r2SCAN+rVV10 gives La5PSe4 [I4/mmm] an elongation of the equilibrium shape of 1, a flatness of the equilibrium shape of 1.17, a share of the equilibrium shape on its main form of face of 63 %, a mean surface energy of the equilibrium shape of 0.72 J/m², a formation energy of a 5 nm particle of -2.024 eV per atom and a share of the equilibrium shape on {001} of 36.9 %. DFT (r2SCAN) gives intermetallic GdPd₃ [Pm3̄m, no. 221] an elongation of the equilibrium shape of 1, a flatness of the equilibrium shape of 1, a share of the equilibrium shape on its main form of face of 41.1 %, a mean surface energy of the equilibrium shape of 1.55 J/m², a formation energy of a 5 nm particle of -0.642 eV per atom and a sphericity of the equilibrium shape of 0.97. DFT (r2SCAN) gives intermetallic Ta₅W₂ [R3̄m, no. 166] an elongation of the equilibrium shape of 1, a flatness of the equilibrium shape of 1, a mean surface energy of the equilibrium shape of 2.935 J/m², a formation energy of a 5 nm particle of 0.335 eV per atom and a sphericity of the equilibrium shape of 0.95. DFT (r2SCAN) predicts that barium beryllium nitride (BaBe₂N₂) [I4/mcm, no. 140] has an elongation of the equilibrium shape of 1, a flatness of the equilibrium shape of 1.37, a share of the equilibrium shape on its main form of face of 42 %, a mean surface energy of the equilibrium shape of 1.04 J/m², a formation energy of a 5 nm particle of -1.037 eV per atom and a sphericity of the equilibrium shape of 0.942. r2SCAN+rVV10 predicts that barium zinc fluoride (Ba₆Zn₇F₂₆) [C2/m, no. 12] (remark: with most of the surface rearranged) has an elongation of the equilibrium shape of 1.02, a flatness of the equilibrium shape of 1.144, a share of the equilibrium shape on its main form of face of 27 %, a mean surface energy of the equilibrium shape of 0.72 J/m², a formation energy of a 5 nm particle of -3.315 eV per atom and a sphericity of the equilibrium shape of 0.93. r2SCAN+rVV10 predicts that Cu₂MgSiTe₄ [I4̄2m, no. 121] has an elongation of the equilibrium shape of 1, a flatness of the equilibrium shape of 1.18, a mean surface energy of the equilibrium shape of 0.528 J/m², a formation energy of a 5 nm particle of -0.202 eV per atom and a sphericity of the equilibrium shape of 0.95. r2SCAN+rVV10 gives intermetallic Li₆CdBi₅ [P2/m, no. 10] an elongation of the equilibrium shape of 1.1, a flatness of the equilibrium shape of 1.039, a share of the equilibrium shape on its main form of face of 30 %, a mean surface energy of the equilibrium shape of 0.47 J/m², a formation energy of a 5 nm particle of -0.300 eV per atom and a sphericity of the equilibrium shape of 0.92. DFT (r2SCAN) gives Sc3Zr2In3 [Immm] an elongation of the equilibrium shape of 1.1, a flatness of the equilibrium shape of 1.22, a mean surface energy of the equilibrium shape of 1.25 J/m², a formation energy of a 5 nm particle of -0.201 eV per atom and a sphericity of the equilibrium shape of 0.92. r2SCAN+rVV10 predicts that copper gallium selenide (CuGa₅Se₈) [P4̄2m, no. 111] has an elongation of the equilibrium shape of 1, a flatness of the equilibrium shape of 1.542, a share of the equilibrium shape on its main form of face of 32 %, a mean surface energy of the equilibrium shape of 0.57 J/m², a formation energy of a 5 nm particle of -0.548 eV per atom and a sphericity of the equilibrium shape of 0.92. DFT (r2SCAN) predicts that scandium zirconium nitride (ScZr₅N₄) [C2/m, no. 12] has an elongation of the equilibrium shape of 1.01, a flatness of the equilibrium shape of 1.03, a share of the equilibrium shape on its main form of face of 59 %, a mean surface energy of the equilibrium shape of 1.595 J/m², a formation energy of a 5 nm particle of -1.396 eV per atom and a sphericity of the equilibrium shape of 0.83. DFT (r2SCAN) gives vanadium oxide (V₃O₇) [I4/mmm, no. 139] an elongation of the equilibrium shape of 2.37, a flatness of the equilibrium shape of 1, a share of the equilibrium shape on its main form of face of 81 %, a mean surface energy of the equilibrium shape of 0.48 J/m² and a formation energy of a 5 nm particle of -2.473 eV per atom. DFT (r2SCAN) gives hafnium molybdenum germanide (HfMoGe) [Pnma, no. 62] an elongation of the equilibrium shape of 1.06, a flatness of the equilibrium shape of 1.01, a share of the equilibrium shape on its main form of face of 35 %, a mean surface energy of the equilibrium shape of 2.14 J/m², a formation energy of a 5 nm particle of -0.302 eV per atom and a sphericity of the equilibrium shape of 0.94. DFT (r2SCAN) gives hafnium nitride (Hf₄N₃) [R3̄m, no. 166] an elongation of the equilibrium shape of 1.06, a flatness of the equilibrium shape of 1, a share of the equilibrium shape on its main form of face of 95 %, a mean surface energy of the equilibrium shape of 1.813 J/m², a formation energy of a 5 nm particle of -1.472 eV per atom and a sphericity of the equilibrium shape of 0.82. DFT (r2SCAN) predicts that lanthanum iridium silicide (LaIr₂Si₂) [I4/mmm, no. 139] has an elongation of the equilibrium shape of 1, a flatness of the equilibrium shape of 1.253, a share of the equilibrium shape on its main form of face of 28 %, a mean surface energy of the equilibrium shape of 1.63 J/m², a formation energy of a 5 nm particle of -0.898 eV per atom and a sphericity of the equilibrium shape of 0.95. r2SCAN+rVV10 gives magnesium zinc selenide (Mg₂Zn₃Se₅) [I4̄m2, no. 119] an elongation of the equilibrium shape of 1, a flatness of the equilibrium shape of 1.02, a share of the equilibrium shape on its main form of face of 63 %, a mean surface energy of the equilibrium shape of 0.57 J/m², a formation energy of a 5 nm particle of -0.949 eV per atom and a sphericity of the equilibrium shape of 0.91. DFT (r2SCAN) gives Zr8C3N4 [C2/m] an elongation of the equilibrium shape of 1.03, a flatness of the equilibrium shape of 1.003, a mean surface energy of the equilibrium shape of 1.68 J/m², a formation energy of a 5 nm particle of -1.284 eV per atom and a sphericity of the equilibrium shape of 0.81.